DFT results

According to DFT (r2SCAN), Chevrel phase ErMo6S8 has a g(E_F) of 0.37 per eV per atom.